Computed values

DFT-r2SCAN run on a-InGaZnO4, O atom (bonded to 2 In and 2 Zn; 3.10 Å from the defect) at interstitial H (charge -1; as H on metal; nearest metals Zn at 1.6 Å, Zn at 1.7 Å, Zn at 3.0 Å, Ga at 3.1 Å and Zn at 3.2 Å) (remark: such values missed their lab check; a learned potential made the glass; usually not the lowest form at this charge) finished: quadrupole coupling C_Q of ¹⁷O = -3.07 MHz, field-gradient asymmetry η = 0.04